Computed values

| Compound | Symmetry | System | Functional | Remark | Result |
|---|---|---|---|---|---|
| Co2B | I4/mcm | (211) surface | DFT-r2SCAN | - | ΔE_O* (r2SCAN) -0.59 eV; ΔE_N* (r2SCAN) -0.53 eV; r2SCAN adsorption energy of N relative to that of O 0.057 eV |
| Co$_7$Mn | Fm$\bar{3}$m | (111) surface plane | DFT-r2SCAN | - | ΔE_O* (r2SCAN) -0.602 eV |
| In$_6$Ba | I4/mmm | slab: large | DFT-r2SCAN | −0.69 eV and −0.79 eV on other faces | ΔE_O* (r2SCAN) 0.19 eV |
| PtRu$_2$ | P6$_3$/mmc | (0001) surface plane | DFT-r2SCAN | - | ΔE_O* (r2SCAN) -0.74 eV; energy of adsorption of CO (r²SCAN meta-GGA) -2.01 eV; r²SCAN adsorption energy difference ΔE_O − ΔE_CO 1.266 eV |
| Ir$_4$Mg$_3$U | P4/mmm | (112) surface plane | DFT-r2SCAN | - | ΔE_O* (r2SCAN) -1.502 eV; energy of adsorption of OOH (r²SCAN meta-GGA) 2.21 eV; r²SCAN adsorption energy difference ΔE_O − ΔE_OOH -3.71 eV |
| L12 Fe$_3$Ge | - | (111) surface plane | DFT-r2SCAN | - | ΔE_O* (r2SCAN) -0.822 eV |
| Al$_4$Ca | I4/mmm | (112) surface plane | DFT-r2SCAN | - | ΔE_O* (r2SCAN) -2.036 eV |
| Cu$_2$SrSb$_2$ | P4/nmm | (100) surface plane, slab: large | DFT-r2SCAN | - | ΔE_O* (r2SCAN) -0.38 eV |
| Fe6Al2B | P-62m | (10-10) surface | DFT-r2SCAN | - | ΔE_O* (r2SCAN) -1.479 eV |
| Mo$_2$Ti$_2$C$_3$ | C2/m | (31$\bar{1}$) surface plane | DFT-r2SCAN | - | ΔE_O* (r2SCAN) -1.67 eV; ΔE_C* (r2SCAN) 0.53 eV; r2SCAN adsorption energy of C relative to that of O 2.20 eV |
| GaNiPu | P$\bar{6}$2m | (11$\bar{2}$1) surface plane | DFT-r2SCAN | - | ΔE_O* (r2SCAN) -1.96 eV; ΔE_C* (r2SCAN) 2.36 eV; r2SCAN adsorption energy of C relative to that of O 4.317 eV |
| Fe$_2$Si (diiron silicide) | P$\bar{3}$m1 | (0001) surface plane | DFT-r2SCAN | - | ΔE_O* (r2SCAN) -0.50 eV; ΔE_N* (r2SCAN) -0.70 eV; r2SCAN adsorption energy of N relative to that of O -0.196 eV |
| Th$_2$CN | R$\bar{3}$m | (10$\bar{1}$4) surface plane | DFT-r2SCAN | - | ΔE_O* (r2SCAN) -1.744 eV |
| Al$_3$PtTi$_2$ | Cmmm | (131) surface plane | DFT-r2SCAN | - | ΔE_O* (r2SCAN) -2.942 eV |
| CoFe$_4$Th | P$\bar{6}$m2 | (11$\bar{2}$0) surface plane | DFT-r2SCAN | - | ΔE_O* (r2SCAN) -2.97 eV |
| SnZrY | P4/nmm | (001) surface plane | DFT-r2SCAN | - | ΔE_O* (r2SCAN) -1.08 eV |
| Mo$_2$TaTi$_2$ | R$\bar{3}$m | (11$\bar{2}$0) surface plane | DFT-r2SCAN | - | ΔE_O* (r2SCAN) -3.24 eV; ΔE_N* (r2SCAN) -2.80 eV; r2SCAN adsorption energy of N relative to that of O 0.437 eV |
| La3Pd4Ga4 | Immm | - | DFT-r2SCAN | - | ΔE_O* (r2SCAN) -2.17 eV |
| Ni$_2$CoTi | Amm2 | (100) surface plane | DFT-r2SCAN | - | ΔE_O* (r2SCAN) -1.494 eV |
| MnFe2 | Cmcm | (131) surface | DFT-r2SCAN | - | ΔE_O* (r2SCAN) -1.35 eV; ΔE_N* (r2SCAN) -1.18 eV; r2SCAN adsorption energy of N relative to that of O 0.173 eV |
| Bi$_2$AgY | P4/nmm | (001) surface plane | DFT-r2SCAN | - | ΔE_O* (r2SCAN) -1.039 eV; energy of adsorption of OOH (r²SCAN meta-GGA) 1.75 eV; r²SCAN adsorption energy difference ΔE_O − ΔE_OOH -2.79 eV |
| CuRb$_2$F$_5$ | P4/mmm | (100) surface plane, slab: large | DFT-r2SCAN | - | ΔE_O* (r2SCAN) 4.488 eV |
| LaNi2Si | Cmcm | slab: large | DFT-r2SCAN | - | ΔE_O* (r2SCAN) -2.09 eV |
| Mo$_3$InS$_3$ | P6$_3$/m | (10$\bar{1}$0) surface plane | DFT-r2SCAN | - | ΔE_O* (r2SCAN) 1.39 eV; ΔE_C* (r2SCAN) 3.65 eV; r2SCAN adsorption energy of C relative to that of O 2.256 eV |